HSE06 on r2SCAN+rVV10 geometries run on a free-standing (011) film of 8 cation layers cut from monoclinic (P21/c) HfO2, with 1 × (3 O replaced by 2 N) on each face per 37 Å² cell (remark: this method missed its lab check; the k-mesh can miss a band edge) finished: depth of the bulk valence band maximum below the average of the two surface vacuum levels = 5.92 eV
one-shot HSE06 on r2SCAN+rVV10 orbitals and geometries run on a free-standing (111) film of 5 cation layers cut from monoclinic (P21/c) Hf0.5Zr0.5O2, Hf and Zr in alternate planes, with 4 × (O replaced by 2 F) on each face per 49 Å² cell (remark: this method missed its lab check; the k-mesh can miss a band edge) finished: depth of the bulk valence band maximum below the average of the two surface vacuum levels = 10.58 eV